Crystal; Symmetry; System; Functional; Result
Cu₃AsSe₄; P4̄3m; under 1.5 GPa pressure; rMS-RPBEl; density of states within about 0.2 eV of the Fermi energy 0.372 states/eV per atom
TaW3; Immm; +2% biaxial strain in the (001) plane; r2SCAN; "density of states within about 0.2 eV of the Fermi energy 0.355 states/eV per atom; ⟨v_F⟩ 7.694 10⁵ m/s; strain energy 18.38 meV atom⁻¹; average in-plane stress (tensile positive) 8.666 GPa"